First-principles data

LDA+SOC run on rubidium palladium hydride (Rb2PdH6) in #225, (001) in-plane biaxial strain of +0.5% finished: strain-induced change in total energy = 0.070 meV/atom, average in-plane stress (σxx + σyy)/2 (tensile > 0) = 0.141 GPa
LAK run on HfZr3S6Se2 in R-3m finished: calculated band gap Eg = 0.7 eV
r2SCAN run on RbKH2I4 in #97, -1.5% uniaxial deformation along [100] finished: strain-induced change in total energy = 0.444 meV/atom, axial stress under uniaxial loading (tensile positive) = -0.242 GPa
PBEsol run on CsCrS2O8 in P-3 (remark: doubtful) finished: average electron effective mass = 6.41 m₀